{"compound": "monoclinic Al1 La1 Te2", "space_group": "Pm, monoclinic", "method": "r2SCAN+rVV10", "shear modulus G [GPa]": 34.5, "elastic modulus (E) [GPa]": 85.0, "Poisson's ratio σ": 0.23, "D_calc [g cm⁻³]": 5.97, "hydrostatic bulk modulus [GPa]": 52.5, "universal anisotropy index A^U": 0.40}
{"compound": "SrIr2Al9", "space_group": "I41/amd", "method": "r²SCAN", "shear modulus G [GPa]": 56.5, "elastic modulus (E) [GPa]": 145, "Poisson's ratio σ": 0.29, "D_calc [g cm⁻³]": 5.87, "hydrostatic bulk modulus [GPa]": 113, "universal anisotropy index A^U": 0.16}
{"compound": "monoclinic As2 Ca1 O8 Zr1", "space_group": "C2/m, monoclinic", "method": "r²SCAN", "shear modulus G [GPa]": 39.5, "elastic modulus (E) [GPa]": 97.2, "Poisson's ratio σ": 0.23, "D_calc [g cm⁻³]": 4.00, "hydrostatic bulk modulus [GPa]": 50.7, "universal anisotropy index A^U": 1.4}
{"compound": "trigonal Au2 C1 Mn4 N1", "space_group": "P-3m1, trigonal", "method": "r²SCAN", "shear modulus G [GPa]": 65.6, "elastic modulus (E) [GPa]": 169, "Poisson's ratio σ": 0.29, "D_calc [g cm⁻³]": 10.4, "hydrostatic bulk modulus [GPa]": 132, "universal anisotropy index A^U": 0.02}
{"compound": "monoclinic ordered Ba0.25Sr0.25Ca0.5Te", "space_group": "P2/m, monoclinic", "method": "r2SCAN+rVV10", "shear modulus G [GPa]": 23.2, "elastic modulus (E) [GPa]": 57.8, "Poisson's ratio σ": 0.25, "D_calc [g cm⁻³]": 4.71, "hydrostatic bulk modulus [GPa]": 37.8, "universal anisotropy index A^U": 0.88}
{"compound": "hexagonal Bi1 Hf1 P1 Zr1", "space_group": "P-6m2, hexagonal", "method": "r²SCAN", "shear modulus G [GPa]": 68.5, "elastic modulus (E) [GPa]": 172, "Poisson's ratio σ": 0.25, "D_calc [g cm⁻³]": 9.78, "hydrostatic bulk modulus [GPa]": 116, "universal anisotropy index A^U": 0.60}
{"compound": "BaPdSn2Si", "space_group": "I4mm", "method": "r²SCAN", "shear modulus G [GPa]": 36.3, "elastic modulus (E) [GPa]": 92.7, "Poisson's ratio σ": 0.28, "D_calc [g cm⁻³]": 6.89, "hydrostatic bulk modulus [GPa]": 68.9, "universal anisotropy index A^U": 0.11}
{"compound": "monoclinic Ba1 O6 Sr2 Te1", "space_group": "P2_1/c, monoclinic", "method": "r²SCAN", "shear modulus G [GPa]": 44.5, "elastic modulus (E) [GPa]": 116, "Poisson's ratio σ": 0.30, "D_calc [g cm⁻³]": 5.60, "hydrostatic bulk modulus [GPa]": 97.5, "universal anisotropy index A^U": 0.33}
{"compound": "hexagonal C2 In1 Sn1 V4", "space_group": "P-6m2, hexagonal", "method": "r²SCAN", "shear modulus G [GPa]": 94.7, "elastic modulus (E) [GPa]": 234, "Poisson's ratio σ": 0.23, "D_calc [g cm⁻³]": 7.18, "hydrostatic bulk modulus [GPa]": 146, "universal anisotropy index A^U": 0.02}
{"compound": "monoclinic Ge1 Te5 Y6", "space_group": "C2/m, monoclinic", "method": "r2SCAN+rVV10", "shear modulus G [GPa]": 35.7, "elastic modulus (E) [GPa]": 90.6, "Poisson's ratio σ": 0.27, "D_calc [g cm⁻³]": 6.04, "hydrostatic bulk modulus [GPa]": 65.2, "universal anisotropy index A^U": 1.5}
{"compound": "orthorhombic Cl4 Zr1", "space_group": "Pca2_1, orthorhombic", "experiment": "Cl4 Zr1 (monoclinic, P2/c): density 2.8 g/cm³", "method": "r2SCAN+rVV10", "shear modulus G [GPa]": 8.0, "elastic modulus (E) [GPa]": 20.1, "Poisson's ratio σ": 0.25, "D_calc [g cm⁻³]": 2.85, "hydrostatic bulk modulus [GPa]": 12.8, "universal anisotropy index A^U": 0.97}
{"compound": "rhombohedral Ag2 Au1 Ca4", "space_group": "R-3m, rhombohedral", "method": "r²SCAN", "shear modulus G [GPa]": 10.5, "elastic modulus (E) [GPa]": 28.4, "Poisson's ratio σ": 0.36, "D_calc [g cm⁻³]": 4.89, "hydrostatic bulk modulus [GPa]": 33.5, "universal anisotropy index A^U": 0.48}